Computed values

When a pair made of a native oxygen interstitial and zirconium incorporated on the hafnium sublattice (O_i–Zr_Hf) in o-HfO2 (space group Pca21) (charge -1, spin 1/2, about C1 symmetry, nucleus: Hf with 8 O at 2.02 to 2.88 Å, 2.88 Å from the atom with the most spin) is calculated with PBEsol on HSE06 geometries (remark: this charge is never the stable one; the electron may be partly the host's own), the N↑ − N↓ in the atom's Voronoi cell is -0.006 electrons.